Relaxed structures from a DFT study of interstitial B at the 30° Shockley partial in C (Fd-3m)

They can include metastable forms and reference structures, such as a clean host or a free molecule. Learned potentials proposed many of the starting structures, and made any amorphous part.

The defect in the perfect supercell (BC576, charge -2, net moment 1 μB), relaxed in r2SCAN:
577
Lattice="13.0796 -12.3316 0 13.0796 12.3316 0 0 0 10.0687" pbc="T T T"
C 14.533 -8.739 0.001
C 15.981 -8.231 0.005
C 15.979 -6.691 0.011
C 13.079 -6.168 0.002
C 17.424 -6.187 0.018
C 13.078 -4.627 0.004
C 17.413 -4.646 0.032
C 18.842 -4.152 0.049
C 10.173 -4.114 0
C 14.53 -4.115 0.009
C 10.173 -2.573 0.002
C 14.53 -2.572 0.007
C 7.268 -2.06 0
C 11.626 -2.059 0.004
C 15.981 -2.059 0.012
C 7.268 -0.52 0.002
C 11.627 -0.519 0.004
C 15.984 -0.518 0.005
C 8.721 -0.007 0.004
C 13.079 -0.004 0.004
C 17.439 -0.005 0.002
C 4.359 1.532 0.002
C 8.721 1.532 0.007
C 13.079 1.538 0.003
C 5.811 2.043 0.006
C 10.175 2.044 0.009
C 14.532 2.053 0.001
C 5.808 3.578 0.011
C 10.175 3.58 0.012
C 14.532 3.595 0
C 7.262 4.087 0.018
C 11.625 4.105 0.005
C 7.257 5.614 0.027
C 11.623 5.649 0.001
C 18.805 -2.587 0.09
C 8.727 6.102 0.05
C 8.707 7.607 0.077
C 20.216 -2.127 0.187
C 12.354 -10.278 1.249
C 9.446 -8.223 1.25
C 22.493 -2.06 1.227
C 0.73 -0.516 1.247
C 22.52 -0.522 1.234
C 19.615 -0.014 1.248
C 23.978 -0.003 1.238
C 19.617 1.532 1.248
C 23.98 1.539 1.244
C 21.072 2.048 1.242
C 21.072 3.593 1.247
C 10.888 7.708 1.25
C 12.347 8.219 1.249
C 12.348 9.763 1.237
C 13.806 10.274 1.245
C 12.353 -8.737 1.254
C 16.71 -8.745 1.265
C 13.804 -8.225 1.259
C 9.446 -6.682 1.254
C 13.803 -6.684 1.263
C 18.157 -6.697 1.276
C 6.54 -6.167 1.252
C 10.899 -6.168 1.257
C 15.252 -6.174 1.268
C 19.599 -4.653 1.298
C 6.54 -4.627 1.254
C 10.899 -4.627 1.259
C 15.246 -4.632 1.274
C 21.061 -4.153 1.321
C 7.993 -4.114 1.256
C 12.35 -4.114 1.262
C 16.689 -4.123 1.283
C 3.636 -2.572 1.252
C 7.994 -2.573 1.258
C 12.35 -2.573 1.263
C 16.674 -2.575 1.294
C 21.031 -2.585 1.348
C 5.088 -2.06 1.255
C 9.447 -2.06 1.261
C 13.801 -2.059 1.266
C 18.098 -2.069 1.308
C 5.088 -0.52 1.257
C 9.447 -0.52 1.263
C 13.804 -0.517 1.264
C 18.149 -0.522 1.268
C 2.182 -0.004 1.252
C 6.541 -0.007 1.261
C 10.901 -0.007 1.264
C 15.256 -0.003 1.263
C 2.181 1.537 1.256
C 6.54 1.531 1.265
C 10.901 1.532 1.266
C 15.258 1.539 1.26
C 3.633 2.048 1.26
C 7.994 2.042 1.269
C 12.353 2.05 1.263
C 16.711 2.054 1.256
C 7.993 3.577 1.274
C 12.352 3.592 1.262
C 16.711 3.595 1.254
C 5.082 4.096 1.27
C 9.452 4.084 1.281
C 13.805 4.108 1.259
C 18.165 4.11 1.251
C 9.449 5.611 1.286
C 13.804 5.65 1.256
C 18.165 5.651 1.252
C 6.531 6.142 1.284
C 10.896 6.157 1.263
C 15.258 6.164 1.254
C 15.261 7.705 1.253
C 16.714 8.219 1.253
C 13.081 -10.792 2.508
C 14.534 -10.28 2.513
C 10.173 -8.736 2.508
C 14.532 -8.739 2.517
C 11.626 -8.223 2.512
C 15.984 -8.227 2.522
C 7.266 -6.68 2.51
C 11.625 -6.682 2.516
C 15.981 -6.687 2.527
C 8.719 -6.167 2.512
C 13.076 -6.169 2.52
C 17.432 -6.176 2.533
C 8.72 -4.627 2.515
C 13.074 -4.628 2.524
C 17.426 -4.633 2.539
C 5.814 -4.113 2.512
C 10.172 -4.114 2.518
C 14.522 -4.115 2.529
C 18.878 -4.125 2.546
C 5.816 -2.573 2.514
C 10.173 -2.573 2.52
C 14.517 -2.572 2.533
C 18.869 -2.578 2.549
C 23.244 -2.572 2.488
C 2.909 -2.058 2.509
C 7.268 -2.06 2.517
C 11.625 -2.06 2.522
C 15.959 -2.06 2.537
C 2.91 -0.517 2.511
C 7.268 -0.52 2.519
C 11.626 -0.52 2.522
C 15.976 -0.516 2.525
C 20.339 -0.518 2.513
C 24.706 -0.515 2.497
C 0.002 -0.002 2.503
C 4.362 -0.005 2.515
C 8.721 -0.008 2.522
C 13.078 -0.004 2.522
C 17.431 0.001 2.521
C 21.797 -0.002 2.496
C 4.361 1.535 2.519
C 8.721 1.531 2.526
C 13.079 1.538 2.521
C 17.435 1.542 2.515
C 21.798 1.54 2.5
C 5.814 2.047 2.523
C 10.176 2.043 2.528
C 14.531 2.053 2.518
C 18.89 2.057 2.506
C 23.253 2.054 2.503
C 5.812 3.586 2.528
C 10.175 3.579 2.532
C 14.531 3.595 2.517
C 18.89 3.598 2.507
C 7.266 4.096 2.533
C 11.626 4.104 2.523
C 15.985 4.11 2.513
C 20.345 4.11 2.506
C 7.263 5.635 2.539
C 11.624 5.649 2.521
C 15.985 5.651 2.512
C 8.72 6.144 2.543
C 13.078 6.163 2.515
C 17.439 6.166 2.511
C 8.71 7.687 2.549
C 13.077 7.706 2.51
C 17.441 7.706 2.511
C 10.166 8.215 2.514
C 14.533 8.219 2.509
C 14.536 9.761 2.505
C 11.623 10.274 2.494
C 20.333 -2.066 2.567
C 22.528 -2.054 3.749
C 12.355 -10.276 3.765
C 12.354 -8.735 3.77
C 16.713 -8.74 3.781
C 9.446 -8.219 3.766
C 13.806 -8.223 3.775
C 9.446 -6.679 3.77
C 13.805 -6.682 3.779
C 18.164 -6.686 3.791
C 6.539 -6.165 3.769
C 10.899 -6.167 3.774
C 15.256 -6.17 3.784
C 6.54 -4.626 3.771
C 10.898 -4.627 3.777
C 15.253 -4.628 3.787
C 19.613 -4.631 3.799
C 7.993 -4.113 3.773
C 12.35 -4.114 3.781
C 16.702 -4.116 3.793
C 21.071 -4.119 3.795
C 3.639 -2.572 3.768
C 7.994 -2.573 3.776
C 12.348 -2.573 3.784
C 16.699 -2.571 3.792
C 21.065 -2.566 3.777
C 5.09 -2.059 3.771
C 9.447 -2.06 3.778
C 13.797 -2.059 3.787
C 18.152 -2.059 3.793
C 0.733 -0.515 3.762
C 5.09 -0.519 3.774
C 9.447 -0.521 3.78
C 13.802 -0.516 3.783
C 18.16 -0.512 3.776
C 22.528 -0.51 3.751
C 2.185 -0.002 3.768
C 6.542 -0.006 3.777
C 10.901 -0.007 3.782
C 15.254 -0.001 3.781
C 19.615 0.014 3.759
C 23.983 0.002 3.755
C 2.183 1.539 3.771
C 6.542 1.534 3.781
C 10.901 1.531 3.783
C 15.256 1.541 3.777
C 23.982 1.543 3.76
C 19.615 1.552 3.76
C 7.995 2.047 3.784
C 3.635 2.051 3.776
C 12.353 2.051 3.781
C 16.709 2.058 3.773
C 21.072 2.062 3.758
C 7.994 3.587 3.789
C 12.352 3.593 3.78
C 16.71 3.599 3.771
C 21.072 3.6 3.763
C 5.086 4.104 3.786
C 9.448 4.1 3.791
C 13.805 4.108 3.776
C 18.163 4.116 3.766
C 9.444 5.643 3.796
C 13.805 5.65 3.774
C 18.164 5.654 3.768
C 6.538 6.157 3.796
C 10.898 6.163 3.781
C 15.259 6.164 3.771
C 10.897 7.707 3.775
C 15.262 7.705 3.768
C 12.354 8.219 3.768
C 16.715 8.219 3.769
C 12.359 9.763 3.754
C 13.813 10.275 3.759
C 13.086 -10.788 5.023
C 14.537 -10.276 5.029
C 10.175 -8.73 5.024
C 14.536 -8.736 5.033
C 11.628 -8.219 5.028
C 15.987 -8.224 5.039
C 7.266 -6.677 5.026
C 11.627 -6.679 5.032
C 15.987 -6.682 5.043
C 8.72 -6.165 5.029
C 13.079 -6.167 5.037
C 17.439 -6.169 5.048
C 8.72 -4.626 5.032
C 13.079 -4.626 5.04
C 17.435 -4.625 5.048
C 5.814 -4.113 5.03
C 10.172 -4.113 5.035
C 14.531 -4.113 5.045
C 5.816 -2.573 5.031
C 10.172 -2.573 5.038
C 14.53 -2.571 5.045
C 18.892 -2.565 5.041
C 23.27 -2.56 4.999
C 2.916 -2.058 5.023
C 7.268 -2.06 5.034
C 11.624 -2.059 5.041
C 15.984 -2.057 5.048
C 20.35 -2.036 4.989
C 2.914 -0.516 5.026
C 7.268 -0.52 5.036
C 11.626 -0.519 5.04
C 15.984 -0.514 5.039
C 20.343 -0.49 5.002
C 24.719 -0.508 5.011
C 0.01 0.003 5.018
C 4.364 -0.004 5.031
C 8.721 -0.007 5.039
C 13.078 -0.003 5.04
C 17.436 0.004 5.034
C 21.805 0.015 5.005
C 4.363 1.537 5.035
C 8.721 1.533 5.041
C 13.079 1.538 5.039
C 17.436 1.548 5.029
C 21.802 1.553 5.013
C 5.815 2.05 5.039
C 10.175 2.047 5.041
C 14.532 2.054 5.037
C 18.887 2.077 5.016
C 23.257 2.063 5.018
C 5.814 3.591 5.044
C 10.174 3.586 5.044
C 14.531 3.596 5.035
C 18.888 3.608 5.021
C 7.267 4.104 5.048
C 11.625 4.108 5.04
C 15.985 4.111 5.032
C 20.345 4.118 5.022
C 11.623 5.652 5.04
C 15.985 5.651 5.03
C 13.079 6.164 5.032
C 17.439 6.165 5.029
C 13.086 7.706 5.026
C 17.441 7.705 5.029
C 10.174 8.225 5.035
C 14.539 8.219 5.024
C 14.548 9.762 5.018
C 11.645 10.28 5.006
C 18.884 -4.113 5.053
C 7.267 5.648 5.054
C 8.719 6.165 5.057
C 8.711 7.716 5.053
C 21.078 -2.528 6.19
C 22.562 -2.035 6.231
C 19.611 0.059 6.25
C 12.362 -10.269 6.281
C 12.358 -8.73 6.286
C 16.715 -8.738 6.297
C 9.449 -8.213 6.282
C 13.81 -8.219 6.291
C 9.447 -6.677 6.287
C 13.809 -6.679 6.295
C 18.169 -6.682 6.306
C 6.539 -6.166 6.287
C 10.901 -6.164 6.291
C 15.261 -6.167 6.301
C 6.54 -4.626 6.289
C 10.9 -4.625 6.294
C 15.263 -4.625 6.304
C 19.622 -4.615 6.306
C 7.993 -4.113 6.291
C 12.353 -4.112 6.298
C 16.719 -4.111 6.31
C 21.051 -4.073 6.287
C 3.638 -2.572 6.286
C 7.994 -2.573 6.293
C 12.353 -2.572 6.299
C 16.722 -2.567 6.306
C 5.089 -2.059 6.289
C 9.446 -2.06 6.296
C 13.806 -2.058 6.301
C 18.18 -2.05 6.306
C 0.743 -0.51 6.276
C 5.089 -0.519 6.291
C 9.447 -0.52 6.297
C 13.806 -0.516 6.299
C 18.168 -0.502 6.288
C 22.545 -0.492 6.254
C 2.189 0 6.283
C 6.541 -0.006 6.294
C 10.9 -0.005 6.298
C 15.26 -0.002 6.298
C 23.998 0.015 6.266
C 2.186 1.541 6.288
C 6.541 1.533 6.297
C 10.9 1.535 6.299
C 15.259 1.54 6.295
C 19.611 1.575 6.262
C 23.991 1.553 6.274
C 7.994 2.047 6.299
C 3.636 2.052 6.293
C 12.353 2.052 6.298
C 16.712 2.057 6.291
C 21.075 2.076 6.27
C 7.993 3.587 6.304
C 12.352 3.594 6.297
C 16.711 3.597 6.29
C 21.074 3.607 6.278
C 5.087 4.105 6.302
C 9.449 4.101 6.3
C 13.805 4.109 6.294
C 18.164 4.114 6.286
C 9.44 5.641 6.315
C 13.805 5.651 6.292
C 18.165 5.652 6.288
C 6.544 6.165 6.313
C 10.895 6.169 6.301
C 15.259 6.164 6.289
C 10.907 7.718 6.298
C 15.262 7.705 6.287
C 12.366 8.221 6.279
C 16.715 8.219 6.287
C 12.394 9.769 6.26
C 13.831 10.277 6.269
C 20.388 -1.911 7.363
C 13.093 -10.781 7.54
C 14.54 -10.273 7.546
C 10.18 -8.725 7.54
C 11.632 -8.214 7.545
C 7.266 -6.68 7.546
C 11.629 -6.677 7.549
C 8.72 -6.166 7.547
C 8.72 -4.626 7.55
C 5.814 -4.113 7.548
C 5.815 -2.573 7.549
C 23.365 -2.533 7.473
C 2.912 -2.058 7.544
C 2.911 -0.517 7.545
C 24.741 -0.492 7.522
C 20.343 -0.428 7.465
C 0.02 0.012 7.533
C 4.362 -0.006 7.549
C 21.823 0.053 7.504
C 17.44 1.541 7.549
C 21.811 1.569 7.523
C 18.893 2.059 7.541
C 23.266 2.075 7.533
C 18.892 3.598 7.545
C 15.985 4.11 7.549
C 20.346 4.112 7.543
C 15.985 5.651 7.548
C 17.439 6.165 7.547
C 13.083 7.707 7.546
C 17.44 7.705 7.547
C 14.536 8.219 7.545
C 14.542 9.761 7.539
C 11.693 10.295 7.497
C 14.538 -8.733 7.55
C 15.988 -8.224 7.555
C 15.989 -6.681 7.559
C 13.082 -6.165 7.553
C 17.442 -6.172 7.566
C 13.081 -4.625 7.556
C 17.453 -4.621 7.571
C 10.173 -4.113 7.552
C 14.534 -4.112 7.56
C 18.924 -4.115 7.584
C 10.173 -2.573 7.554
C 14.536 -2.571 7.56
C 18.954 -2.555 7.576
C 7.267 -2.06 7.551
C 11.626 -2.059 7.556
C 15.992 -2.058 7.563
C 7.268 -0.52 7.553
C 11.627 -0.519 7.556
C 15.989 -0.516 7.556
C 8.721 -0.006 7.556
C 13.08 -0.003 7.556
C 17.443 0 7.552
C 4.36 1.533 7.552
C 8.72 1.534 7.558
C 13.079 1.538 7.555
C 5.811 2.045 7.556
C 10.174 2.048 7.558
C 14.533 2.053 7.553
C 5.809 3.581 7.56
C 10.173 3.588 7.56
C 14.532 3.595 7.552
C 7.259 4.095 7.563
C 11.625 4.108 7.556
C 7.263 5.629 7.572
C 11.622 5.652 7.555
C 8.714 6.133 7.575
C 13.078 6.165 7.55
B 8.697 7.736 7.607
C 10.211 8.257 7.555
C 21.335 -2.203 8.36
C 22.687 -1.939 8.654
C 12.367 -10.259 8.8
C 16.707 -8.75 8.815
C 12.362 -8.726 8.805
C 9.448 -8.22 8.802
C 13.811 -8.218 8.809
C 9.447 -6.68 8.806
C 13.809 -6.679 8.813
C 18.149 -6.717 8.827
C 6.54 -6.167 8.805
C 10.9 -6.166 8.808
C 15.26 -6.169 8.818
C 6.54 -4.627 8.806
C 10.9 -4.626 8.811
C 15.261 -4.626 8.819
C 7.993 -4.113 8.808
C 12.353 -4.113 8.814
C 16.714 -4.116 8.827
C 3.636 -2.572 8.805
C 7.994 -2.573 8.81
C 12.353 -2.572 8.814
C 16.723 -2.573 8.822
C 5.088 -2.06 8.807
C 9.447 -2.06 8.812
C 13.806 -2.059 8.816
C 18.187 -2.058 8.837
C 0.734 -0.513 8.798
C 5.088 -0.52 8.809
C 9.447 -0.52 8.814
C 13.807 -0.517 8.815
C 18.172 -0.519 8.811
C 22.599 -0.443 8.757
C 2.183 -0.003 8.804
C 6.541 -0.007 8.812
C 10.9 -0.006 8.815
C 15.26 -0.003 8.814
C 19.625 -0.015 8.788
C 24.02 0.05 8.783
C 2.182 1.537 8.806
C 6.54 1.532 8.815
C 10.9 1.534 8.816
C 15.26 1.539 8.811
C 19.623 1.534 8.8
C 24.005 1.569 8.793
C 3.631 2.045 8.811
C 7.993 2.046 8.818
C 12.353 2.051 8.814
C 16.713 2.053 8.808
C 21.077 2.055 8.794
C 7.992 3.583 8.822
C 12.352 3.593 8.813
C 16.712 3.595 8.807
C 21.074 3.596 8.8
C 5.073 4.087 8.82
C 9.45 4.094 8.826
C 13.805 4.109 8.811
C 18.166 4.11 8.805
C 9.442 5.627 8.827
C 13.804 5.651 8.809
C 18.166 5.651 8.805
C 6.505 6.106 8.837
C 10.893 6.165 8.813
C 15.258 6.164 8.807
C 10.903 7.715 8.804
C 15.261 7.706 8.805
C 12.358 8.22 8.808
C 16.714 8.219 8.805
C 12.367 9.766 8.789
C 13.814 10.276 8.799
C 19.573 -4.715 8.868
C 20.994 -4.28 8.98
C 20.801 -2.931 9.286
C 23.211 -2.564 10.009
C 24.712 -0.507 10.048
C 21.808 -0.025 10.039
C 21.799 1.529 10.049
C 11.621 10.277 10.042
C 13.085 -10.788 10.06
C 14.534 -10.279 10.065
C 10.173 -8.736 10.06
C 11.628 -8.221 10.064
C 7.266 -6.682 10.062
C 11.626 -6.681 10.067
C 8.72 -6.168 10.064
C 8.72 -4.627 10.066
C 5.814 -4.113 10.065
C 5.815 -2.573 10.066
C 2.909 -2.059 10.063
C 20.34 -0.567 10.06
C 2.909 -0.518 10.063
C 0.005 0.001 10.057
C 4.361 -0.007 10.067
C 17.439 1.537 10.066
C 18.894 2.05 10.059
C 23.257 2.055 10.054
C 18.893 3.593 10.061
C 15.985 4.109 10.066
C 20.346 4.109 10.06
C 15.985 5.65 10.065
C 13.077 6.164 10.067
C 17.439 6.164 10.063
C 13.082 7.707 10.064
C 17.44 7.705 10.064
C 10.145 8.209 10.054
C 14.535 8.219 10.064
C 14.537 9.761 10.059
